Simulation summary

Q: What does LDA give for AlGaSb$_{2}$ (P3m1) (remark: doubtful: it includes the strain energy of another functional's geometry)?
A: The energy of mixing from AlSb and GaSb in the P63mc structure is 2.904 meV/atom.